Calculated properties

Formula  Space group  Case  Functional  Remark  Average electron effective mass [m_0]  experimental value
Sc3GaAl2N6  Cm  [001] axis strained uniaxially by +0.8%  DFT-r2SCAN  -  0.80  -
C5H5BrIN  P21/m  -  r²SCAN+D3(BJ)  doubtful  2.93  -
C6H8O4  P1  at 4 gigapascals  r²SCAN+D3(BJ)  doubtful  2.36  -
GaTaO4  Cmmm  -  TASK  -  0.71  -
La2YIn3Se6  C2/m  -  MVS  -  0.81  -
BaCdAsF  P4/nmm  -  DFT-r2SCAN  -  0.25  -
S  C2/c  -  HSE06+D3  doubtful  0.53  -
C6H18Cr2N12  R-3  -  SOGGA11  doubtful  8.18  -
Zn2HfSiO6  R3  -  OFR2  -  0.36  -
C6H18BGaO  P21/c  -  HSE06+D3  -  0.87  -
wurtzite CdTe  P63mc  sheared by +3% between the [0001] and [11-20] axes  DFT-HSE06  -  0.10  unstrained CdTe (zincblende, F-43m): electron mass = 0.11 m_e (300 K)
Cu2CdSiS2Se2  C2  -  DFT-r2SCAN  -  0.16  -
C7H7NO2S4  P21/c  -  rMS-RPBEl  doubtful  3.77  -
Ca2Y2O4IBr  P4mm  -  BEEF-vdW  -  0.51  -
RbCd4P2As  R-3m  -  DFT-r2SCAN  doubtful: the gap is so narrow that the bands may be inverted  0.04  -
SeBr3  Cm  on the lattice of TeBr3  PBEsol+D3  doubtful  2.12  -